According to r²SCAN+U+rVV10, MnScO3 in R3m has a mean atomic volume of 11.1 Å3/atom.
At the GGA-PBE level, NbBAs in P63/mmc, #194 shows a total magnetic moment per atom of 0.00 μB per atom.
According to r2SCAN meta-GGA, SnAlTi4C2 in P-6m2, #187 has a formation energy of -0.79 eV atom⁻¹.
At the r²SCAN+rVV10 level, ThAg2F6 in P-62m, #189 shows a ρ of 7.42 g/cm3 and an atomization energy per atom of 5.03 eV atom⁻¹.
According to r2SCAN meta-GGA, Sr2BC3N3 in Cm, #8 has a formation energy of -0.40 eV atom⁻¹.
At the r2SCAN meta-GGA level, Mn4Si in I4/m, #87 shows a ρ of 6.17 g/cm3, an atomization energy per atom of 3.70 eV atom⁻¹ and a DOS at the Fermi level of 0.48 per eV per atom.
According to r²SCAN+rVV10, Ag3CsTe2 in C2/m, #12 has a total magnetic moment per atom of 0.00 μB per atom.
According to GGA-PBE, CeRh4In3 in P4/mmm has a ρ of 10.33 g/cm3, an E_hull (compound itself excluded from the hull) of -15 meV per atom, an atomization energy per atom of 4.80 eV atom⁻¹ and a DOS at the Fermi level of 0.96 per eV per atom.
At the r2SCAN meta-GGA level, α-MgLiN in F-43m, #216 (without spin polarization) shows a ρ of 2.47 g/cm3 and an atomization energy per atom of 3.47 eV atom⁻¹. Measurements on MgLiN (antifluorite type) find a density of 2.41 g/cm³.
At the HSE06 hybrid DFT level, monoclinic ScKRb2F6 shows a formation energy of -3.45 eV atom⁻¹.
At the r²SCAN0 level, SrSiF6 in Fm-3m, #225 shows a mean atomic volume of 17.0 Å3/atom.
At the HSE06+D3 level, BaSiOTe2 in P212121, #19 shows a total magnetic moment per atom of 0.00 μB per atom.